Crystal & Symmetry & Case & Method & Volume [Å³/atom] \\
\hline
Ca2Mg4S3Se3 & P2/m & superlattice with 1/1 periodicity & PBEsol & 20.4 \\
Ta2NbW3 & R-3m & - & PBEsol & 17.3 \\
CuRu4 & C2/m & - & r²SCAN & 13.3 \\
AuPd & P-3m1 & superlattice with 3/3 periodicity & LDA & 15.5 \\